| formula | space group | system | theory | result |
|---|---|---|---|---|
| rhombohedral Mg2 Y2 Zn15 | R-3m, no. 166 | - | r²SCAN | phonon-limited resistivity at 300 K along the best direction in r2SCAN, with any correction for spin-orbit coupling 15.87 μΩ cm |
| rhombohedral C6 Ca2 Na1 S2 | R3m, no. 160 | spin-orbit: if heavy | r²SCAN | phonon-limited resistivity at 300 K along the best direction in r2SCAN, with any correction for spin-orbit coupling 6.82 μΩ cm; ratio of the highest to the lowest resistivity by direction in r2SCAN, with any correction for spin-orbit coupling 544.88; phonon-limited resistivity at 77 K by Ziman's formula in r2SCAN, with any correction for spin-orbit coupling 0.69 μΩ cm; rise of the phonon-limited resistivity with temperature at 300 K in r2SCAN, with any correction for spin-orbit coupling 0.685 % per K; Drude lifetime of the electrons at 300 K in r2SCAN, with any correction for spin-orbit coupling 40.5 fs; plasma energy in r2SCAN, with any correction for spin-orbit coupling 3.44 eV |